Formula  System  Functional  Remark  net Bader charge of the adsorbate [e]  Work function change upon adsorption, ΔΦ [eV]  Largest harmonic frequency of the adsorbed species [cm-1]
CH₂OH* on F-precovered Mo(110), 7.1 F nm⁻²  surface cell area 1.12 nm²  rev-vdW-DF2  the layer rearranges into a higher form than its reference, and a lower one may exist  -0.37  -0.63  3559